Calculated properties

According to r²SCAN, Ba5Pt2Ag [I4/mcm] has a ρλ product along the least favorable axis of 55.9 ×10⁻¹⁶ Ω m².

At the r2SCAN+rVV10 level, RbPbYCl₆ [P-31c] shows a splitting of the top two valence bands of 0.00 eV.

At the r²SCAN level, Pu₅Ru₃ [I4/mcm] shows an Im ε_inter at ħω = 3 eV of 21 and an Im ε_inter at ħω = 5 eV of 9.6.

At the r2SCAN+U level, YMnF₅ [C2/c] shows a B/G ratio of 2.89, a longitudinal sound velocity of 5.92 km/s, a transverse speed of sound of 2.88 km/s, an average sound speed v_avg of 3.23 km/s, a Debye temperature (ΘD) of 386 K and a minimum lattice contribution to the thermal conductivity of 1.0 W/m-K.

At the r2SCAN + spin-orbit coupling level, Tl2CeGeSe4 [P2/m] shows an Eg (r2SCAN+SOC) of 0.21 eV.

According to r²SCAN, Y₂Pd₆P₃ [P-62m] has a ρλ product along the least favorable axis of 24.3 ×10⁻¹⁶ Ω m².

According to r²SCAN, RbSr2NbO5 [Immm] has a volume per atom of 16 Å^3/atom.

At the r²SCAN level, HP-CsB₅O₈ shows a C44 of 99.5 GPa, a C55 of 26.7 GPa and a C66 of 35.0 GPa.